DFT-PBEsol gives wurtzite Al₀.₇₅Sc₀.₂₅N in which Zn replaces 12.5% of the cations and 4.17% of the N sites are left vacant for charge compensation (zero external stress, random alloy modelled by one Al₃₀Sc₁₂Zn₆N₄₆ SQS) an open-circuit longitudinal sound velocity along the c axis of 7.88 km s⁻¹.

DFT-PBEsol gives wurtzite AlN with Ca on 8.33% of the cation sites and Zr on 8.33% of the cation sites ((0001) film at 0% biaxial strain, one quasi-random Al40Ca4Zr4N48 cell) (remark: not checked against measurements) an open-circuit longitudinal sound velocity along the c axis of 9.19 km s⁻¹.

DFT-HSE06 gives wurtzite-structure Al₀.₆₇Sc₀.₃₃N with 12.5% of its cation sites occupied by La (zero external stress, random alloy modelled by one Al₂₆Sc₁₆La₆N₄₈ SQS) an open-circuit longitudinal sound velocity along the c axis of 7.77 km s⁻¹.

DFT-PBEsol gives wurtzite-structure ZnO with 16.7% of its cation sites occupied by Mg ((0001)-oriented film at -2% biaxial strain, single Zn₄₀Mg₈O₄₈ special quasirandom structure) (remark: not checked against measurements) an open-circuit longitudinal sound velocity along the c axis of 6.95 km s⁻¹.

DFT-PBEsol predicts that wurtzite AlN with Zn on 12.5% of the cation sites and Ti on 12.5% of the cation sites (stress-free, one quasi-random Al36Zn6Ti6N48 cell) has an open-circuit longitudinal sound velocity along the c axis of 9.11 km s⁻¹.

DFT-r2SCAN gives strontium- and hafnium-codoped wurtzite AlN, with 25% and 25% of cation sites occupied, respectively (zero external stress, random alloy modelled by one Al₂₄Sr₁₂Hf₁₂N₄₈ SQS) an open-circuit longitudinal sound velocity along the c axis of 5.66 km s⁻¹.

DFT-PBEsol gives calcium- and titanium-codoped wurtzite GaN, with 16.7% and 16.7% of cation sites occupied, respectively ((0001)-oriented film at 0% biaxial strain, single Ga₃₂Ca₈Ti₈N₄₈ special quasirandom structure) (remark: not checked against measurements) an open-circuit longitudinal sound velocity along the c axis of 6.87 km s⁻¹.

DFT-PBEsol predicts that wurtzite-structure AlN with 8.33% of its cation sites occupied by Gd (zero external stress, random alloy modelled by one Al₄₄Gd₄N₄₈ SQS) has an open-circuit longitudinal sound velocity along the c axis of 9.28 km s⁻¹.